A two-dimensional crystal of Bi4Sb2SeTe8 was studied in r²SCAN, where its a-axis lattice constant equals 4.334 Å, its b equals 11.51 Å and its distance between the outermost atomic planes equals 7.410 Å.

Within rVV10, neutral antisite Se on the Sb sublattice (site 2 of 4) in triclinic Bi2Sb4Se4Te5 (space group P1, No. 1) (pure-element reservoirs, 30-atom supercell) is found to have a defect formation enthalpy ΔHf of 1.19 eV.